DFT results

Within LAK on r2SCAN geometries, an In atom (bonded to 5 O at 2.05 to 2.19 Å) in InGaZnO4 in a low-density amorphous state at 5.24 g/cm³ (melt-quench model no. 4, without defects) (remark: such values missed their lab check, which had only other elements; a learned potential made the glass) is found to have a C_Q (e²qQ/h) of ¹¹⁵In of 164 MHz.